Calculated properties

Calculations on thermal ALD of Cu on Cu(111) from [Cu(iPr-amd)]2, then O2, then H2 (doses: 10 Pa for 2 s then 100 Pa for 10 s then 100 Pa for 10 s, with 5 s purges, iPr-amd: N,N'-diisopropylacetamidinate) with a mean-field microkinetic model on RPBE//rev-vdW-DF2 (worse than guessing on published processes) (remark: this model missed its lab check; the precursor already loosens a ligand as it lands; the model has no sink for the precursor's carbon, so any that stays limits growth; saturation is unsure, as dense layers rebuild the surface; no growth of Cu, with solid C favoured; that may be false, as this functional puts deposition too far uphill) yield a net areal density of Cu atoms added per cycle at 300 °C of 0.00 atoms/nm².